amorphous Ga-Zn-O with Ga:Zn = 1:5, Zn atom (bonded to 4 O; 3.29 Å from the defect) at an O vacancy holding one H (charge -1; as H on metal; the missing O was bonded to 1 Ga and 2 Zn; nearest metals Ga at 1.5 Å, Zn at 1.5 Å, Zn at 1.9 Å, Zn at 3.1 Å and Zn at 3.2 Å) by r2SCAN (remark: such values missed their lab check; a learned potential made the glass; it may ionize in a larger cell; metals trap two of the electrons, and in HSE06 such forms are almost never as stable as charge +1) => nuclear quadrupole coupling constant C_Q of ⁶⁷Zn -22.4 MHz, quadrupole asymmetry parameter η 0.58
amorphous Ga-Zn oxide (Ga:Zn = 1:2), Zn atom (bonded to 4 O; 3.67 Å from the defect) at an O vacancy (charge +2; the missing O was bonded to 1 Ga and 3 Zn; nearest metals Zn at 2.1 Å, Ga at 2.3 Å, Zn at 2.5 Å, Zn at 2.7 Å and Zn at 2.9 Å) by r2SCAN (remark: such values missed their lab check; a learned potential made the glass; includes a lasting rearrangement of the glass) => nuclear quadrupole coupling constant C_Q of ⁶⁷Zn 47.6 MHz, quadrupole asymmetry parameter η 0.38
amorphous In-Zn-O with In:Zn = 1:2, Zn atom (bonded to 4 O; 3.95 Å from the defect) at an O vacancy with one H 2.9 Å away (charge -1; as H on metal; the missing O was bonded to 4 Zn; the metals nearest to the vacant site are Zn at 1.5 Å, Zn at 1.6 Å, Zn at 1.8 Å, Zn at 2.3 Å and Zn at 3.2 Å) by LAK on r²SCAN geometries (remark: such values missed their lab check; a learned potential made the glass; it may ionize in a larger cell; metals trap two of the electrons, and in HSE06 such forms are almost never as stable as charge +1) => nuclear quadrupole coupling constant C_Q of ⁶⁷Zn -30.0 MHz